1. In0.0625Ga0.9375As–Al0.875Ga0.125As0.75Sb0.25 heterointerface grown on GaAs(001): HSE06 with spin–orbit coupling electron barrier from the first layer into the second 0.160 eV, hole barrier from the first layer into the second 0.0613 eV, calculated first layer's gap 1.19 eV, calculated second layer's gap 1.41 eV
2. GaP–GaAs0.8125P0.1875 heterointerface grown on GaP(001): HSE06 with spin–orbit coupling electron barrier from the first layer into the second -0.00788 eV, hole barrier from the first layer into the second -0.613 eV, calculated first layer's gap 2.22 eV, calculated second layer's gap 1.60 eV